Simulation summary

LDA gives cubic perovskite barium tin oxide an optical birefringence (extraordinary minus ordinary) of 0.000. GGA-PBE predicts that aluminium antimonide (space group F-43m) has an optical birefringence (extraordinary minus ordinary) of 0.000. GGA-PBE gives B₄SbAs₃ (space group P-43m) an optical birefringence (extraordinary minus ordinary) of 0.000. In experiments on CdS (P63mc), the size of the birefringence is 0.017 (single crystal, at 1400 nm). LDA predicts that zinc-blende cadmium(II) sulfide (space group F-43m) has an optical birefringence (extraordinary minus ordinary) of 0.000.